Simulation summary

compound & symmetry & method & calculated E$_g$^dir [eV] \\
\hline
Ga$_3$N$_4$Y & Cm, #8 & PBEsol & 1.679 \\